* fifth transition state in the aqueous cleavage of the Hf-O bond of Hf(OH)3-OHf(OH)3 (a cluster model of HfO2) by H3PO4, no further explicit waters, etchant at 1 mol/L, a path on which the metal first binds the new group; at this point: Hf-O breaks: ωB97M-V/SMD//B3LYP-D4 Wiberg bond order (WBO) of the hafnium–oxygen bond to the leaving group 0.07, q_IAO(central Hf) 1.79 e, IAO-derived partial atomic charge on the O being displaced -0.81 e
* intermediate 1 in the scission of the Hf-O bond of HfO2 (cluster model Hf(OH)2F-OHf(OH)3) by H3PO4 in an aqueous medium, 3 further explicit waters, etchant at 1 mol/L, a path on which the metal first binds the new group; at this point: with the bond whole and a new group other than water on the metal: ωB97M-V/SMD//B3LYP-D4 Wiberg bond order (WBO) of the hafnium–oxygen bond to the leaving group 0.91